Calculated properties

Formula; Space group; Case; experiment; Method; Remark; Formation energy [eV/atom]
ordered Hf₀.₅Zr₀.₂₅Ti₀.₂₅S₂; P2/m, monoclinic; -; -; PBE+D3(BJ); -; -1.60
TaW₂Si₆; C2/m, monoclinic; -; -; r²SCAN; -; -0.33
ZrNb2N3; Immm; -; -; WC; doubtful: it includes the strain energy of another functional's geometry; -1.64
PdAu7; Cmmm; -; -; WC; -; -0.03
Cs₂BaPbI₆; P4/mmm, tetragonal; -; -; GGA-PBE; -; -1.46
SnSi7; Amm2; -; -; LAK; doubtful: it includes the strain energy of another functional's geometry; 0.11
LaMn₂Ge₂; I4/mmm, tetragonal; ferromagnetic configuration; -; r²SCAN; doubtful: it includes the strain energy of another functional's geometry; -0.49
Ga₄P₃; R-3m, rhombohedral; -; -; rev-vdW-DF2; -; -0.08
MgHgZn3S5; R3m; -; -; rSCAN; doubtful: it includes the strain energy of another functional's geometry; -0.93
ordered Cs₀.₅Li₁.₅S; P-3m1, trigonal; -; -; WC; doubtful: it includes the strain energy of another functional's geometry; -1.01
BaCd2CSe; P3m1; -; -; r²SCAN; doubtful: it includes the strain energy of another functional's geometry; -0.18
ordered HgS₀.₅Se₀.₅; Cm, monoclinic; -; -; MACE-MPA-0 (machine-learned potential); -; -0.17
NbN; Fm-3m, cubic; -; NbN (hexagonal): formation enthalpy -55.9 kcal/mol (298 K); GGA-PBEsol; -; -1.39
ordered K₀.₅Li₀.₅TaO₃; C2, monoclinic; -; -; SevenNet-0 (machine-learned potential); -; -2.66
HgMgSe2; P3m1; P3m1 order with 38% unlike pairs; -; SevenNet-l3i5 (machine-learned potential); -; -0.71
HfZrBi2Br2; -; sheet; -; GGA-PBEsol; -; -0.65
AuCu2Br3; P3m1; -; -; PET-OMAD-S (machine-learned potential); -; -0.15
Cs2HgF4; I4/mmm; -; -; SevenNet-0+D3(BJ) (machine-learned potential); -; -2.23
In2GaSb2As; Imm2; -; -; PET-OMAD-S (machine-learned potential); -; -0.11
TiNbC₂; Imma, orthorhombic; -; -; GGA-PBEsol; -; -0.81
HfZrO4; P-4m2; -; -; AM05; -; -3.53
Ga₂AlPAs₂; P3m1, trigonal; -; -; r²SCAN; -; -0.54
ordered GaP₀.₂As₀.₈; R3m, rhombohedral; -; -; LDA; doubtful: it includes the strain energy of another functional's geometry; -0.33
PbZnTe₂; R-3m, rhombohedral; -; -; WC; doubtful: it includes the strain energy of another functional's geometry; -0.22